short-circuited TiN(111)/Hf₀.₅Zr₀.₅O₂(001)/TiN(111) capacitor with a polar Pca2_1 film and Ti-terminated electrodes, 8 cation planes thick, ordered alloy, rock-salt TiN strained to fit the film, abrupt single-domain model, polarization counted from cubic fluorite, polarized from bottom to top, with one added O atom between cation planes 3 and 4 from the bottom, one per 79 Å², neutral cell; PBEsol with a finer k-mesh on r2SCAN+rVV10 geometries (remark: not checked against measurements; the film became distorted at an interface); formation energy of the added O, relative to O₂ at 0 K, uncorrected: -2.78 eV
shorted FeCAP made of (001)-oriented Pca21 Hf₀.₅Zr₀.₅O₂ and W(110) electrodes, 8 cation planes thick, ordered alloy, epitaxially strained bcc W, ideally abrupt interfaces, single polar domain, polarization with cubic fluorite as zero, directed toward the top, extra O atom between bottom-counted cation planes 5 and 6, one per 79 Å², neutral; PBEsol on r2SCAN+rVV10 geometries (remark: not checked against measurements; includes a change in the film far from the defect); formation energy of the added O, relative to O₂ at 0 K, uncorrected: -0.99 eV